First-principles data

Formula  Symmetry  System  Method  Remark  Result
MgHf<sub>2</sub>Ir<sub>3</sub>  P4/mmm  at the lattice parameters of MgNb<sub>2</sub>Ir<sub>3</sub>  DFT (r2SCAN)  -  out-of-plane (c-axis) ρλ product 8.504 10⁻¹⁶ Ω m²
Ag<sub>2</sub>In<sub>2</sub>Zr<sub>2</sub>Te<sub>3</sub>Se<sub>3</sub>  Pm  -  DFT-LDA  doubtful: it includes the strain energy of another functional's geometry  mixing enthalpy with respect to P21/m AgInZrTe<sub>3</sub> and P21/m AgInZrSe<sub>3</sub> 34.35 meV per atom
Sb2SSeTe  P21/m  +2% biaxial strain in the (010) plane  MACE-MPA-0+D3(BJ) (machine-learned potential)  -  volume 28.5 Å3/atom
BaSrGe4P4  P2/m  -  rVV10  -  volume 24.2 Å3/atom
Ca<sub>2</sub>MgAl<sub>2</sub>Se<sub>6</sub>  P1  -  DFT (r2SCAN)  -  volume 29.8 Å3/atom
Hg2ZnSe2Te  I-4m2  -  DFT (PBEsol)  -  C44 20.44 GPa; Poisson's ratio (Voigt–Reuss–Hill average) 0.360; speed of sound (longitudinal, polycrystalline) 3.138 km s⁻¹; transverse elastic wave velocity in the polycrystal 1.468 km s⁻¹; Θ<sub>D</sub> (elastic) 161.5 K
SnSiO<sub>4</sub>  Cmmm  under uniaxial strain of +1% in the [001] direction  HSE06+BSE  -  refractive index n at 589 nm with electron-hole interaction 1.957
Ag<sub>2</sub>Ga<sub>2</sub>SSe<sub>3</sub>  C2  (001) plane strained biaxially by -0.8%  DFT (r2SCAN)  without LO-TO splitting  ω<sub>max</sub>(Γ) 342 cm⁻¹
InGa<sub>3</sub>P<sub>2</sub>Sb<sub>2</sub>  R3m  -  PET-OMat-S (machine-learned potential)  -  C44 24.38 GPa; Poisson's ratio (Voigt–Reuss–Hill average) 0.274; empirically estimated Vickers hardness 3.952 GPa; speed of sound (longitudinal, polycrystalline) 4.149 km s⁻¹; transverse elastic wave velocity in the polycrystal 2.314 km s⁻¹; Θ<sub>D</sub> (elastic) 256.5 K
VCr<sub>7</sub>  I4/mmm  -  hybrid DFT (HSE06)  -  calculated band gap E<sub>g</sub> 0.00 eV
Sb<sub>3</sub>ScSe<sub>2</sub>S<sub>2</sub>Te<sub>2</sub>  Cm  -  PET-OMat-S+D3(BJ) (machine-learned potential)  -  bulk modulus 39 GPa
CdPb<sub>3</sub>Ga<sub>4</sub>O<sub>10</sub>  P1  -  CAM-B3LYP  -  calculated minimum direct band gap 6.563 eV